PBEsol ΔSCF on r2SCAN+rVV10 geometries predicts that a surface Hf atom (bonded to 5 O, and to O of the adsorbate; 1.1 Å below the adsorbate-free surface's top heavy atom) beside intact adsorbed EtCOOH on clean (-111) face of HfO$_{2}$ in the monoclinic phase (surface concentration Γ = 0.76 nm⁻²) (remark: its lab check passed, but had no case like this; at best metastable, as a reacted form is lower; a bond of the surface opens; less sure for a transition metal in a compound) has a binding energy offset of the hafnium 4f7/2 photoemission peak from the substrate's own peak of -0.09 eV.